Computed values

At the DFT (r2SCAN) level, a N interstitial in alpha-BeO (remark: this charge state isn't settled) shows a N–O nearest-neighbour bond length for charge +2 of 1.17 Å, a N–O nearest-neighbour bond length for charge 0 of 1.34 Å, a N–O nearest-neighbour bond length for charge -1 of 1.41 Å and a N–Be nearest-neighbour bond length for charge -3 of 1.65 Å. At the hybrid DFT (HSE06) level, N at the O position in t-ZrO2 (remark: this charge state isn't settled) shows a N–O nearest-neighbour bond length for charge +5 of 1.24 Å, a nitrogen displacement from the lattice site in the +5 charge state of 0.46 Å, a N–O nearest-neighbour bond length for charge +4 of 1.33 Å, a nitrogen displacement from the lattice site in the +4 charge state of 0.33 Å, a N–O nearest-neighbour bond length for charge +2 of 1.37 Å and a nitrogen displacement from the lattice site in the +2 charge state of 1.25 Å. According to hybrid DFT (HSE06), a N interstitial in Al2MgO4 spinel has a N–O nearest-neighbour bond length for charge +3 of 1.21 Å, a N–O nearest-neighbour bond length for charge +1 of 1.23 Å, a N–O nearest-neighbour bond length for charge 0 of 1.34 Å, a N–O nearest-neighbour bond length for charge -1 of 1.48 Å and a N–Al nearest-neighbour bond length for charge -3 of 1.77 Å. According to DD-RSH-CAM, a N interstitial in hafnium zirconium oxide HfZrO4 (space group P2_1) (atomically ordered alloy) has a N–O nearest-neighbour bond length for charge +3 of 1.38 Å, a N–O nearest-neighbour bond length for charge +1 of 1.38 Å, a N–O nearest-neighbour bond length for charge 0 of 1.34 Å, a N–O nearest-neighbour bond length for charge -1 of 1.44 Å and a N–Zr nearest-neighbour bond length for charge -3 of 2.05 Å. According to DD-RSH-CAM, N at the O position in tetragonal HfO2 has a N–O nearest-neighbour bond length for charge +2 of 1.38 Å, a nitrogen displacement from the lattice site in the +2 charge state of 1.29 Å, a N–O nearest-neighbour bond length for charge +1 of 1.46 Å, a nitrogen displacement from the lattice site in the +1 charge state of 0.01 Å, a N–Hf nearest-neighbour bond length for charge -1 of 2.05 Å and a nitrogen displacement from the lattice site in the -1 charge state of 0.11 Å. According to DD-RSH-CAM, a N interstitial in tungsten oxide WO3 (space group P2_1/c) has a N–O nearest-neighbour bond length for charge +3 of 1.20 Å, a N–O nearest-neighbour bond length for charge +1 of 1.16 Å and a N–O nearest-neighbour bond length for charge 0 of 1.26 Å. At the DD-RSH-CAM level, N at the O position in alpha-quartz GeO2 (space group P3_121) (remark: this charge state isn't settled) shows a N–O nearest-neighbour bond length for charge +5 of 1.04 Å, a nitrogen displacement from the lattice site in the +5 charge state of 0.99 Å, a N–O nearest-neighbour bond length for charge +4 of 1.12 Å, a nitrogen displacement from the lattice site in the +4 charge state of 0.91 Å, a N–Ge nearest-neighbour bond length for charge 0 of 1.81 Å and a nitrogen displacement from the lattice site in the 0 charge state of 0.16 Å. At the DD-RSH-CAM level, N at the O position in rutile (TiO2) (remark: this charge state isn't settled) shows a N–O nearest-neighbour bond length for charge +5 of 1.37 Å, a nitrogen displacement from the lattice site in the +5 charge state of 1.76 Å, a N–O nearest-neighbour bond length for charge +4 of 1.32 Å, a nitrogen displacement from the lattice site in the +4 charge state of 1.35 Å, a N–Ti nearest-neighbour bond length for charge -1 of 1.87 Å and a nitrogen displacement from the lattice site in the -1 charge state of 0.00 Å.